crystal, case, functional, remark, "reactive chemisorption energy, gas-phase reference (negative = exothermic) [eV]"
CF₂ on 1 ML H-capped Ge(111) (one H atop each top Ge), "coverage 0.80 per nm², reacted: CHF2 (with H from the surface, on Ge)", rev-vdW-DF2//r²SCAN+rVV10, not checked against measurements; other products may be lower, -2.57